Simulation summary

Formula	Case	Theory	Remark	Segregation energy from a substitutional site in bulk IrAl (negative if bound) [eV]
Sn substituting for Al at the Σ5 (310)[001] symmetric tilt grain boundary in IrAl with the CsCl structure	replacing Al at the most open boundary site, coverage of one solute atom per 0.85 nm²	DFT-r2SCAN	not checked against measurements	-2.02